DFT results

Formula, Symmetry, Case, Functional, Result, measured
CoTiGe, P-62m, -, PBE, lattice constant a 6.172 Å; lattice constant c 3.757 Å; density 7.211 g/cm³; mean distance to the nearest neighbour 2.468 Å; shortest distance from Co to its first shell of neighbours 2.389 Å; longest distance from Co to its first shell of neighbours 2.980 Å, "a = 6.222, c = 3.728 Å (Fe2P type)"
Ga6N5P, Cm, +3% biaxial strain in the (001) plane, PET-MAD-S 1.6 (machine-learned potential), "energy relative to the unstrained cell 19.30 meV/atom; mean in-plane stress, positive in tension 7.953 GPa", -